Simulation summary

When an O atom (bonded to 2 Ga and 1 Zn; 3.06 Å from the defect) at an O vacancy (charge +2; the missing O was bonded to 2 Ga and 1 Zn; nearest metals Ga at 2.0 Å, Ga at 2.1 Å, Zn at 2.5 Å, Ga at 3.3 Å and Ga at 3.4 Å) in amorphous Ga-Zn-O with Ga:Zn = 1:1 is calculated with DFT (r2SCAN) (remark: not checked against measurements; a learned potential made the glass; without the cell's charged background, about 0.2 eV higher per unit of positive charge; with the core hole its sign may differ), the initial-state O 1s binding-energy shift (relative to its element's mean in the defect-free film) is 0.48 eV and the initial-state O 1s binding-energy shift (relative to the same atom without the defect) is 0.39 eV.
We ran rev-vdW-DF2 on the band of the O-H stretch of OH bonded to three La (the higher in wavenumber of 2 such; 3 modes per cell) at the reacting site before the step O-H* + MoO2Cl2 → O-MoO2Cl* + HCl on hydroxylated hexagonal La2O3(0001), with 10.0 OH per nm² (1.2 nm² cell) (remark: one of several forms of this termination) and found that its mean length of the stretching bonds is 0.971 Å.
When the reaction Si-O + HF → Si-F + H-O of one molecule with one Si-O bond in vitreous Na2Si2O5 (at one 1.64 Å bond picked as typical, with the attacked Si bonded to 4 O, and the leaving O to 2 Si at an angle of 130° to the bond) is calculated with r2SCAN+rVV10 (remark: not checked against measurements; a learned potential made the glass; other bonds change too; the search is unsure in glasses with a metal), the energy of the molecule beside the bond before it reacts (relative to the free gas and the empty glass) is -1.15 eV.
When a defect pair of an Al-on-Ga substitution and a Zn-on-Ga substitution (AlGa–ZnGa) in wurtzite GaN (charge 0, spin 1/2, about C1 symmetry, nucleus: Zn with 4 N at 1.98 to 2.24 Å, part of the defect, 2.24 Å from the atom with the most spin) is calculated with hybrid DFT (HSE06) (remark: the isotropic part lacks core polarization), the principal ⁶⁷Zn hyperfine value (smallest in size) is -36.2 MHz, the principal ⁶⁷Zn hyperfine value (middle in size) is -57.7 MHz and the principal ⁶⁷Zn hyperfine value (largest in size) is -58.0 MHz.
We ran rev-vdW-DF2 on r2SCAN+rVV10 geometries on one Y atom on suspended single-layer 1H-WS2 with one O substituting for S on the upper side (remark: the same calculation in r2SCAN+rVV10 missed its lab check) and found that its binding energy (at its deepest site, against the free atom, positive if bound) is 3.14 eV, its energy relative to the free atom (at the transition state for passing through) is 2.93 eV, its energy relative to an adatom on the pristine sheet (at its deepest site) is -1.21 eV and its energy relative to an adatom on the pristine sheet (at the transition state for passing through) is 4.86 eV.
When a Cl atom (in ClH2Si; bonded to Si) of reacted SiH2Cl2 (split into ClH2Si (on O) and Cl (on In)) on C-type (bixbyite) In2O3(111) without adsorbates (coverage 0.56 per nm²) is calculated with PBEsol ΔSCF on r2SCAN+rVV10 geometries (remark: its lab check passed, but had no case like this; other products may be lower), the core-level Cl 2p3/2 binding energy (from the vacuum level of the adsorbate-free surface, calibrated to one measured line) is 205.64 eV.
We ran DFT (r2SCAN) on an O atom (bonded to 2 In and 2 Zn; 3.05 Å from the defect) at an O vacancy (charge +2; the missing O was bonded to 4 Zn; nearest metals Zn at 2.2 Å, Zn at 2.4 Å, Zn at 2.5 Å, Zn at 2.8 Å and Zn at 3.5 Å) in amorphous In-Zn-O with In:Zn = 1:3 (remark: not checked against measurements; a learned potential made the glass; without the cell's charged background, about 0.2 eV higher per unit of positive charge; with the core hole its sign may differ) and found that its initial-state O 1s binding-energy shift (relative to its element's mean in the defect-free film) is 0.09 eV and its initial-state O 1s binding-energy shift (relative to the same atom without the defect) is 0.30 eV.
When Be solute atom at an Au lattice site, coherent TB on (111), in Au [#225] is calculated with PBEsol on rescaled r2SCAN geometries (VASP) (remark: not checked against measurements; a lower structure may be missing), the segregation energy (on the site nearest the fault plane, negative if bound) is 0.009 eV and the segregation energy (on the lowest site near the fault, negative if bound) is 0.012 eV.
When V_C near the SiO2/4H-SiC(11-20) interface (0.8 Å into the 4H-SiC from interface 2, at a site bonded to 1 O + 3 Si) is calculated with TASK (remark: one site in one model; one charge is only metastable; the defect moves or rebonds away from this site; includes a wider rearrangement of the stack; the same calculation in HSE06 missed its lab check), the transition level above valence band of 4H-SiC (0/-2) is 3.52 eV.
We ran RPBE//r2SCAN+rVV10 on the reaction HCl(g) → HCl(surface, split or whole) on rearranged form of α-cristobalite SiO2(101) with NH2, after adsorbing 3.7 HCl per nm² (1.63 nm² cell) (remark: not checked against measurements; the surface is metastable, as it has a lower form) and found that its mean reaction energy (from zero up to this coverage) is -0.63 eV and its mean reaction energy (from 2.5 per nm² up to this coverage) is -0.62 eV.
When a C-on-Al substitution (CAl) in Al2SbAs [#115] (an ordered alloy, with the pure elements as reservoirs) is calculated with hybrid DFT (HSE06) (remark: not checked against measurements), the formation energy with Fermi level in mid gap is 5.07 eV, the most stable charge with Fermi level in mid gap is 1 e, the formation energy with Fermi level at valence band top (charge +1) is 4.39 eV, the formation energy with Fermi level at valence band top (charge 0) is 5.29 eV and the formation energy with Fermi level at valence band top (charge -1) is 6.50 eV.
When Sr and Hf co-doped wurtzite GaN (8.33% and 8.33% of cation sites, respectively) (stress-free, one quasi-random Ga40Sr4Hf4N48 cell, single domain) is calculated with r2SCAN+rVV10 (remark: not checked against measurements), the piezoelectric constant e33 is 0.92 C/m², the piezoelectric constant e31 is -0.43 C/m², the piezoelectric constant e15 is -0.33 C/m² and the piezoelectric constant e31,f of a clamped film is -0.76 C/m².
When an O atom (bonded to 1 In, 1 Ga and 2 Zn; 1.74 Å from the defect) at an O vacancy (charge 0; the missing O was bonded to 1 Ga and 3 Zn; nearest metals Zn at 1.7 Å, Zn at 1.7 Å, Zn at 1.9 Å, Ga at 2.1 Å and Ga at 3.3 Å) in amorphous In-Ga-Zn-O (In:Ga:Zn = 1:3:6) is calculated with DFT (r2SCAN) (remark: not checked against measurements; a learned potential made the glass; with the core hole its sign may differ), the initial-state O 1s binding-energy shift (relative to its element's mean in the defect-free film) is -0.32 eV and the initial-state O 1s binding-energy shift (relative to the same atom without the defect) is 0.26 eV.
When the reaction PtCl2(CO)2* → PtCl2(CO)* + CO* on Si-terminated PtSi(011) (axes b < a < c) precovered with 5.7 I per nm² (1.58 nm² cell) is calculated with rev-vdW-DF2 (remark: this method missed its lab check on clean surfaces' barriers; the surface itself rearranges; the layer rearranges into a higher form than its reference, and a lower one may exist; getting through the layer probably has a higher barrier; only an estimate, as no saddle converged), the energy of the transition state relative to the gas-phase reactant is 0.83 eV.
We ran r2SCAN with HSE06 band edges on Au on In's site in InAl7N8 [Cm] (an ordered alloy) and found that its lowest stable charge is -2 e.
We ran DLPNO-CCSD(T)/CBS//B3LYP-D4 plus ωB97M-V/SMD solvation on the oxidation of the Si-Si bond in the silicon cluster model SiF3-SiH3 by aqueous H2O2/HCl (3 further explicit waters, etchant at 1 mol/L, its parts already together, multistep oxidation) (remark: this method missed its lab check) and found that its Gibbs energy barrier at 25 °C (largest rise from the reactants or any minimum reached first) is 67.1 kJ/mol and its log10 of the Eyring rate per bond in s⁻¹ (25 °C, 1 mol/L of preassociated etchant) is 1.0.
We ran HSE06-D3(BJ)//r2SCAN+rVV10 with a CCSD(T) cluster correction on the etch step (*Si)(*SiH)2SiI + HI(g) → (*SiH)2SiI2 + *SiH (HI breaking the Si-Si back bond) on Si(110) with a monolayer of H (one on each outermost Si atom) (1.25 nm² cell) (remark: r2SCAN+rVV10 missed its lab check on barriers) and found that its activation barrier (from the adsorbed state) is 2.77 eV, its transition-state energy (relative to the separated reactants) is 2.54 eV, its reverse barrier is 2.83 eV and its overall barrier (largest rise from any state to a later one) is 2.77 eV.
When an O atom (bonded to 3 In and 1 Zn; 3.11 Å from the defect) at an O vacancy holding one H (charge +1; as H on metal; the missing O was bonded to 3 In and 1 Zn; nearest metals Zn at 1.8 Å, In at 2.2 Å, In at 2.3 Å, In at 2.8 Å and In at 2.9 Å) in amorphous In-Zn-O with In:Zn = 1:1 is calculated with DFT (r2SCAN) (remark: such values missed their lab check; a learned potential made the glass), the quadrupole coupling C_Q of ¹⁷O is -3.02 MHz and the field-gradient asymmetry η is 0.31.
When an ordered monolayer of the phosphonic acid C6H2F5O3P (R-PO(OH)2 → RPO3H* + ½ H2, R = pentafluorophenyl) on clean Rh(111) (4.02 molecules per nm², 2 per cell) is calculated with rev-vdW-DF2 (remark: this kind of calculation missed its lab check; such tilts were far too large), the mean tilt of the tails from the surface normal is 10.5 degrees.
We ran HSE06-D3(BJ)//r2SCAN+rVV10 on a neutral S atom on Si's site in clean Si(001)-2×1, with its top layer of P (2.36 nm² cell) (remark: r2SCAN+rVV10 missed its lab check; its electronic state is in doubt; may include the trapping of the dopant's carrier) and found that its segregation energy from the ninth atomic layer to the third atomic layer (under a dimer row) (negative if favourable) is -0.40 eV, its segregation energy from the ninth atomic layer to the fourth atomic layer (under a dimer row) (negative if favourable) is -0.22 eV and its segregation energy from the ninth atomic layer to the sixth atomic layer (negative if favourable) is -0.07 eV.
We ran ωB97X-D3(BJ) on the entrance-channel complex of gas-phase protonolysis, Mo(N(CH3)2)4 + N2H4 → Mo(N(CH3)2)3(NH2NH) + HN(CH3)2 (singlet) and found that its Mo-N distance (bond that the reaction breaks) is 1.98 Å, its Mo-N Mayer bond order (bond that the reaction breaks) is 0.84, its H-N distance (bond that the reaction breaks) is 1.02 Å, its H-N Mayer bond order (bond that the reaction breaks) is 0.97, its Mo-N distance (bond that the reaction forms) is 2.44 Å and its Mo-N Mayer bond order (bond that the reaction forms) is 0.34.
When an O vacancy with added 2 F near the interface of HfO2/SiO2 on Si(001) (model 2) (0.0 Å into the Si from interface 1, the upper (001) face of Si against SiO2) is calculated with DFT (r2SCAN) (remark: one site in one model; not checked against measurements), the binding energy (positive if bound) relative to 2 free F atoms (charge 0 before and after) is 9.93 eV, the binding energy (positive if bound) relative to 2 free F atoms (Fermi level at the VBM of Si) is 9.93 eV, the binding energy (positive if bound) relative to 2 free F atoms (Fermi level at mid-gap of Si) is 9.93 eV and the binding energy (positive if bound) relative to 2 free F atoms (Fermi level at the CBM of Si) is 9.93 eV.
When an F atom (bonded to C, and to Hf of the surface; one of 2 alike) of intact adsorbed CHF3 on clean m-HfO2(001) (coverage 0.95 per nm²) is calculated with r2SCAN ΔSCF on r2SCAN+rVV10 geometries (remark: its lab check passed, but had no case like this; the surface is metastable, as it has a lower form; a bond of the surface opens), the core-level F 1s binding energy (from the vacuum level of the adsorbate-free surface, calibrated to one measured line) is 694.91 eV.
We ran harmonic transition-state theory on r2SCAN+rVV10//rev-vdW-DF2 on the reaction Sc(N(CH3)2)3* + H* → Sc(N(CH3)2)2* + HN(CH3)2* on Sc/Si-terminated ScSi(010) (axes c < a < b) (remark: the same calculation in rev-vdW-DF2 missed its lab check on barriers; the saddle is only one stage's, and another may be higher; DFT didn't follow the whole path) and found that its log10 of the forward rate constant in s⁻¹ (200 °C, per site at unit coverages) is -7.9, its log10 of the forward rate constant in s⁻¹ (300 °C, per site at unit coverages) is -4.3, its log10 of the forward rate constant in s⁻¹ (400 °C, per site at unit coverages) is -1.8 and its log10 of the backward rate constant in s⁻¹ (300 °C, per site at unit coverages) is 6.9.
We ran PW6B95-D3(BJ)//ωB97X-D3(BJ) on the vapor-phase ligand metathesis of YCl3 with SiH(CH3)3 giving YHCl2 and SiCl(CH3)3 (remark: not checked against measurements) and found that its reaction enthalpy at 298 K is 119.7 kJ/mol.
We ran HSE06 on r2SCAN geometries on an O atom (bonded to 1 In and 3 Zn; 3.74 Å from the defect) at an O vacancy (charge 0; the missing O was bonded to 1 In, 1 Ga and 1 Zn; nearest metals Ga at 1.7 Å, Zn at 1.9 Å, In at 2.4 Å, Zn at 3.0 Å and Zn at 3.5 Å) in amorphous In-Ga-Zn-O (In:Ga:Zn = 4:2:3) (remark: such values missed their lab check; a learned potential made the glass; the sign means little, as η is near 1) and found that its quadrupole coupling C_Q of ¹⁷O is -2.04 MHz.
We ran DFT-PBEsol on a SnS-type SiGeSeTe monolayer with Si and Se on top and Ge and Te on the bottom (in a form with no polar shift, on its own relaxed lattice) (remark: not checked against measurements; the gap closes away from the polar form, so it's sensitive to the k-mesh; the gap closes, so it's sensitive to the k-mesh) and found that its energy relative to the polar form is 83.11 meV per 4-atom cell.
We ran DFT (r2SCAN) on an In atom (neighbours O at 2.06, 2.10, 2.18 and 2.29 Å; H at 1.74 Å; nearest metal In at 3.20 Å; 1.74 Å from the defect) at an O vacancy holding one H (charge -1; as H on metal; the missing O was bonded to 4 In; nearest metals In at 1.7 Å, In at 2.3 Å, In at 2.4 Å, In at 2.7 Å and In at 3.2 Å) in amorphous In-Ga-O with In:Ga = 3:1 (remark: not checked against measurements; a learned potential made the glass; it may ionize in a larger cell; metals trap two of the electrons, and in HSE06 such forms are almost never as stable as charge +1; without the cell's charged background, about 0.2 eV higher per unit of positive charge; with the core hole its sign may differ) and found that its initial-state In 1s binding-energy shift (relative to its element's mean in the defect-free film) is -0.29 eV and its initial-state In 1s binding-energy shift (relative to the same atom without the defect) is -0.69 eV.
We ran DFT (r2SCAN) on interstitial Cl in amorphous Ga-Zn oxide (Ga:Zn = 5:1) (charge -1, as a chloride ion, with Cl bonded to Zn at 2.35 Å, Ga at 2.52 Å) (remark: a learned potential made the glass) and found that its highest harmonic wavenumber of the defect's atoms, with the host held is 257 cm-1 and its Bader charge of that Cl is -0.68 e.
We ran r2SCAN+rVV10 on the ligand transfer F* + AlCl(CH3)2 → CH3* + AlFCl(CH3), which hands CH3 to a top Ca atom (originally bonded to 7 F) on (111) surface of CaF2 (1.52 nm² cell) and found that its zero-point correction to the adsorption energy before reaction is 0.06 eV and its zero-point correction to the reaction energy (from the separated reactants to the separated products) is -0.05 eV.
We ran r2SCAN+rVV10 on the etch step (*N)2Si(OH)2 + H2O(g) + NH3(g) → (*N)Si(OH)3 + *NH + NH3(g) (H2O breaking the Si-N back bond, with NH3 as the proton's relay; once the site has reacted with 1 H2O; the site also has a dative bond to *NH2) on beta-Si3N4 (0001) surface bearing 6.0 NH2 and 6.0 NH per nm² (1.50 nm² cell) (remark: this method missed its lab check on barriers; a barrierless path may exist; a higher saddle may lie on the way; a lower path may exist; other bonds change too; the saddle covers only a later part of the step) and found that its activation barrier (from the adsorbed state) is 2.56 eV and its transition-state energy (relative to the separated reactants) is 1.54 eV.
We ran LAK on r2SCAN geometries on an O atom (bonded to 1 In, 1 Ga and 1 Zn; 3.39 Å from the defect) at an O vacancy (charge +2; the missing O was bonded to 3 Ga; nearest metals Ga at 1.7 Å, Ga at 2.3 Å, Ga at 2.3 Å, Ga at 3.4 Å and Ga at 3.6 Å) in amorphous In-Ga-Zn-O (In:Ga:Zn = 1:4:1) (remark: such values missed their lab check; a learned potential made the glass) and found that its quadrupole coupling C_Q of ¹⁷O is 4.62 MHz.